Crystal; Symmetry; Case; Method; Result
InGaN2; P-4m2; +1% uniaxial strain along [100]; GFN1-xTB (tight binding); "strain-induced change in total energy 0.502 meV atom⁻¹; uniaxial stress (+ tensile, − compressive) 1.079 GPa"
orthorhombic ordered TaAs₀.₅P₀.₅; Imm2, No. 44; (001)-plane biaxial strain: -2%; r2SCAN meta-GGA; V/N 16.2 Å³/atom
rhombohedral SrSc₂TiO₆; R32, No. 155; -; r2SCAN meta-GGA; formation energy -3.36 eV/atom
orthorhombic BaSr₂Ru₃O₉; Cmmm, No. 65; (100)-plane biaxial strain: -3%; DFT (PBE); "unit-cell edge length a 5.786 angstrom; unit-cell edge length b 16.40 angstrom; c 3.883 angstrom; density 6.850 g cm⁻³; mean distance to the closest neighbouring atom 2.112 angstrom; shortest bond length from Sr to its first coordination sphere 2.650 angstrom"